Computed values

r2SCAN molecular dynamics run on bare amorphous InGaZnO4, one impact of a neutral 25 eV Ar atom, incident along the normal, on a line that passes 1.57 Å from Ga 1.9 Å below the top and 1.76 Å from O 2.2 Å below the top, slab at 0 K (remark: one trajectory, not a mean; a learned potential made the glass) finished: kinetic energy of the atoms remaining in or on the target in the last MD frame (280 fs) = 8.15 eV, increase in potential energy at the end of the 280 fs run = 12.07 eV, energy lost to the surrounding solid (modeled as damping) by the end of the simulation at 280 fs = 4.29 eV
r2SCAN molecular dynamics run on F/Si(100)-(2×1) (two F per dimer, one on each atom), one impact of a neutral 35 eV Ar atom, along the surface normal, aimed 0.1 Å off the outermost atom (F), line of flight 0.11 Å from F located 1.5 Å above the top and 0.60 Å from Si at the top, substrate at 0 K (remark: one trajectory, not a mean) finished: kinetic energy of the atoms remaining in or on the target in the last MD frame (536 fs) = 6.43 eV, increase in potential energy at the end of the 536 fs run = 14.32 eV, energy lost to the surrounding solid (modeled as damping) by the end of the simulation at 536 fs = 13.97 eV